Within r2SCAN+rVV10 on rescaled rev-vdW-DF2 geometries, a layer of O atoms adsorbed on the Ru(10-10) surface (O coverage of 4.3 atoms/nm²) (remark: the same calculation in rev-vdW-DF2 missed its lab check on pure metals) is found to have a mean adsorption energy per O atom, O taken from gaseous H2O minus H2, negative if exothermic of -0.46 eV.